LuPaO4 in I41/amd | r2SCAN | formation enthalpy: -3.98 eV per atom
BaSrHf2O6 in I-42m | r2SCAN | formation enthalpy: -3.64 eV per atom